CdZnS2 [R3m]; DFT-PBE; theoretical Eg (direct): 1.405 eV
SnSi4C2Ge3 [Cm], (001) biaxial strain, ε = +1%; MACE-MPA-0 (machine-learned potential); strain energy: 1.345 meV per atom; ⟨σ∥⟩ (tension positive): 1.193 GPa